Simulation summary

crystal & symmetry & system & method & isotropic hyperfine parameter A$_{iso}$ of ¹⁴N [MHz] & dipolar hyperfine coupling T of ¹⁴N (A∥ = A$_{iso}$ + 2T) [MHz] & quadrupolar coupling constant C$_Q$ for nitrogen-14 [MHz] & net spin within the atom's Voronoi cell [electrons] \\
\hline
wurtzite AlN & P63mc & Mg on Al's site next to Ti on Al's site, charge +1, spin 1/2, about Cs symmetry, nucleus: N with 3 Al at 1.91 Å and 1 Mg at 2.21 Å, with the most spin & PBEsol on HSE06 geometries & 8.51 & 18.0 & 2.87 & 0.387 \\